Simulation summary

Task: estimate the r2SCAN with semicore states result for an In atom (bonded to 5 O at 2.08 to 2.25 Å) in low-density non-crystalline InGaZnO4 (mass density 5.24 g/cm³) (quenched, defect-free, sample ID 7) (remark: such values missed their lab check, which had only other elements; a learned potential made the glass).
Answer: indium-115 quadrupolar coupling C_Q 239 MHz